Computed values

[r2SCAN+U+rVV10] monoclinic titanium(III) chloride (TiCl₃) (space group C2/m): heat of formation = -1.9 eV per atom [lab value: TiCl3 (phase not stated): formation enthalpy -172.3 kcal/mol (298 K, reduction equilibria)]
[r2SCAN+rVV10] C7H9N3O2 (space group P-1): heat of formation = -0.2 eV per atom
[r2SCAN meta-GGA] tetragonal SmPdSb₂ (space group P4/nmm): heat of formation = -0.9 eV per atom
[r2SCAN meta-GGA] Sc2HfGa2 (space group P4/mbm): heat of formation = -0.5 eV per atom
[r2SCAN meta-GGA] NiAs-type ZrTe (space group P63/mmc): heat of formation = -1.0 eV per atom
[r2SCAN+U] triclinic BaFe(SO₄)₂ (space group P1̄): heat of formation = -2.1 eV per atom
[r2SCAN meta-GGA] trigonal K₃NaMg₂F₉ (space group P3̄m1): heat of formation = -3.1 eV per atom
[r2SCAN+rVV10] AgAlGeSe4 (space group I-4): heat of formation = -0.5 eV per atom
[r2SCAN+rVV10] orthorhombic CsTbMgTe₃ (space group Cmcm): heat of formation = -1.5 eV per atom
[r2SCAN+rVV10] monoclinic Rb₂CaThTe₄ (space group P2/m): heat of formation = -1.6 eV per atom
[r2SCAN meta-GGA] La5RuZn2 (space group Pbam): heat of formation = -0.3 eV per atom
[r2SCAN meta-GGA] monoclinic KErP₄O₁₂ (space group P2₁): heat of formation = -2.7 eV per atom